Calculated properties

Crystal; Symmetry; Theory; Remark; Mean density of states in a window of roughly ±0.4 eV centred on E_F [states/eV per atom]
Al10 Nb1 W1; P312; vdW-DF-cx; doubtful; 0.306